DFT results

Task: estimate the r2SCAN result for Nb$_{2}$Ru$_{2}$CN [#6] (on the lattice of Mo2Ru2CN).
Answer: mean distance to the nearest neighbour 2.067 Å and mean distance from the Nb site to its 3 nearest neighbours 2.141 Å

Q: What does HSE06 give for LaNi$_{2}$Sn [#166]?
A: The lowest optical phonon at the zone centre (negative if imaginary) is 73.00 cm⁻¹.